* F diffusing outward at the Rh(111) surface, the most weakly bound atom of an adsorbed layer of 5.3 F atoms/nm² (3 per cell), with the others left on the surface, from its most stable site 2.15 to 4.3 Å deep to that on the surface: r2SCAN+rVV10 on rescaled rev-vdW-DF2 geometries (remark: not checked against measurements; the slab may have a lower magnetic state; a host atom moved far off its site; metastable, as a structure with a displaced host atom lies lower; a lower route may have been missed) overall classical barrier height (ZPE excluded) 1.10 eV
* B ingress at the Si-terminated (112) face of WSi$_{2}$ (tetragonal), 1.2 B atoms/nm², from the lowest-energy site within 2.15 Å below the surface to the lowest-energy site at a depth of 2.15–4.3 Å: r2SCAN+rVV10 on rescaled rev-vdW-DF2 geometries (remark: not checked against measurements; a lower route may have been missed; the saddle leads to a state with a displaced host atom) overall classical barrier height (ZPE excluded) 1.24 eV
* six-coordinated surface site of ScF$_{3}$(100), ligand transfer F* + Hacac → acac* + HF, which hands acac to a top Sc atom (originally bonded to 6 F), lateral cell area of 1.62 nm²: ωB97M-V//r2SCAN+rVV10 (remark: r2SCAN+rVV10 missed its lab check on barriers; a higher saddle may lie on the way; a lower path may exist; a more strongly bound state lies off this path; the barrier may be largely the molecule's release from another site; the saddle covers only part of the step) max_(i<j) (E$_{j}$ − E$_{i}$) along the reaction path, including desorption 0.96 eV
* migration of the O atom deeper into NbSi$_{2}$ at its Si-terminated (10$\bar{1}$2) surface, oxygen coverage 1.0 nm⁻², from the most favorable site on the surface to the most favorable one at most 2.15 Å beneath it: RPBE on rescaled rev-vdW-DF2 geometries (remark: not checked against measurements; the saddle leads to a state with a displaced host atom) overall classical barrier height (ZPE excluded) 2.22 eV
* AlN(10$\bar{1}$0) with every surface Al capped by one NH$_{2}$ and every surface N by one H, reaction N-H* + N-Al(NH2)2* → (N)2Al(NH2)* + NH3 (condensation; following N-H* + AlMe3 → N-AlMe2* + CH4 and then N-AlMe2* + NH3 → N-AlMe(NH2)* + CH4 and then N-AlMe(NH2)* + NH3 → N-Al(NH2)2* + CH4; the grafted Al is bonded to one N and one NH2 of the surface), periodic cell with a 0.93 nm² cross section: RPBE//r2SCAN+rVV10 (remark: not checked against measurements; may be largely strain; the path ends above the lowest product, and the step's own rise may be far lower) effective activation barrier E$_{eff}$ (maximum height of any state above any preceding state, desorption included) 1.73 eV
* bare α-Al2O3(1-102), etch step *OH + *OH → *O + H2O(g) (H2O forming from OH and a neighbouring OH; once the site has reacted with 2 HBr), 1.22 nm² cell: HSE06-D3(BJ)//r2SCAN+rVV10 (remark: not checked against measurements; a higher saddle may lie on the way; includes a rearrangement after desorption; the initial surface may have a lower form) ΔE$_{overall}$ (maximum of later-state minus earlier-state energy, incl. desorption) 2.84 eV
* alpha-AlF$_{3}$ (01$\bar{1}$2) slab with one surplus AlF$_{3}$ formula unit on the surface, ligand transfer F* + Hhfac → hfac* + HF, which hands hfac to the added Al atom (originally bonded to 5 F), lateral cell area of 1.92 nm²: RPBE//r2SCAN+rVV10 (remark: r2SCAN+rVV10 missed its lab check on barriers; a higher saddle may lie on the way; a lower path may exist; the barrier may be largely the molecule's release from another site; the product has a lower form) max_(i<j) (E$_{j}$ − E$_{i}$) along the reaction path, including desorption 2.15 eV
* H diffusing outward at the W(100) surface, H areal density 1.2 nm⁻², from the energetically preferred site 2.15–4.3 Å below the surface to that in the top 2.15 Å: RPBE on rescaled rev-vdW-DF2 geometries (remark: the same calculation in rev-vdW-DF2 missed its lab check) overall classical barrier height (ZPE excluded) 0.34 eV
* upward diffusion of subsurface nitrogen at the Ni/Si-terminated (010) facet of NiSi, lattice axes b < a < c, N coverage 5.2 nm⁻² (3 atoms per cell), most weakly bound adatom moved from its most stable site up to 2.15 Å deep to its most stable surface site, other adatoms remaining on the surface: BEEF-vdW on rescaled rev-vdW-DF2 geometries (remark: not checked against measurements) overall classical barrier height (ZPE excluded) 0.18 eV
* N diffusion toward the bulk at the (0001) face of Co in its ferromagnetic state, 4.2 at./nm² of adsorbed N (2 per simulation cell), weakest-bound atom migrating from the shallower (≤ 2.15 Å) to the deeper (2.15–4.3 Å) subsurface region, most stable site in each, others as surface spectators: RPBE on rescaled rev-vdW-DF2 geometries (remark: not checked against measurements) overall classical barrier height (ZPE excluded) 1.35 eV
* F diffusion into the Mo(111) surface, fluorine coverage 1.9 nm⁻², from the most favorable site on the surface to the most favorable one at most 2.15 Å beneath it: RPBE on rescaled rev-vdW-DF2 geometries (remark: not checked against measurements) overall classical barrier height (ZPE excluded) 5.80 eV
* HfF4(100), ligand transfer F* + SiCl3(CH3) → Cl* + SiFCl2(CH3), which hands Cl to a top Hf atom (originally bonded to 6 F), 1.52 nm² cell: RPBE//r2SCAN+rVV10 (remark: r2SCAN+rVV10 missed its lab check on barriers; a more strongly bound state lies off this path) max_(i<j) (E$_{j}$ − E$_{i}$) along the reaction path, including desorption 1.32 eV
* OH-terminated α-cristobalite SiO$_{2}$(101), 4.9 single SiOH/nm², reaction O-Sb(OEt)2* + Se(SiMe3)2 → O-Sb(OEt)(Se(SiMe3))* + SiMe3(OEt) (ligand swap with a co-reactant; following O-H* + Sb(OEt)3 → O-Sb(OEt)2* + EtOH; the grafted Sb is bonded to one O of the surface), 1.63 nm² slab cell: RPBE//r2SCAN+rVV10 (remark: not checked against measurements; includes a rearrangement after desorption) ΔE‡_overall, largest rise from any state to a subsequent one, desorption step included 1.48 eV
* outward diffusion of O at the N-terminated ε-TaN(10-11) surface, the most weakly bound atom of an adsorbed layer of 4.8 O atoms/nm² (4 per cell), with the others left on the surface, from its most stable site 2.15 to 4.3 Å deep to that up to 2.15 Å deep: r2SCAN+rVV10 on rescaled rev-vdW-DF2 geometries (remark: not checked against measurements; the saddle leads to a state with a displaced host atom) overall classical barrier height (ZPE excluded) 3.26 eV
* LiF(100), ligand transfer F* + SiI4 → I* + SiFI3, which hands I to a top Li atom (originally bonded to 5 F), lateral cell area of 1.18 nm²: ωB97M-V//r2SCAN+rVV10 (remark: r2SCAN+rVV10 missed its lab check on barriers; the product has a lower form) max_(i<j) (E$_{j}$ − E$_{i}$) along the reaction path, including desorption 1.63 eV
* ZnF2(110), ligand transfer F* + SiCl2(CH3)2 → Cl* + SiFCl(CH3)2, which hands Cl to a top Zn atom (originally bonded to 5 F), 1.65 nm² cell: RPBE//r2SCAN+rVV10 (remark: r2SCAN+rVV10 missed its lab check on barriers; a more strongly bound state lies off this path) max_(i<j) (E$_{j}$ − E$_{i}$) along the reaction path, including desorption 0.99 eV